Calculated properties

| Compound | Symmetry | System | Theory | Remark | Surface energy γ [J/m²] |
|---|---|---|---|---|---|
| CoMoGe4 | Pmc2_1, #26 | (010) surface, 16.1 Å film | HSE06 | doubtful: it includes the strain energy of another functional's geometry | 2.04 |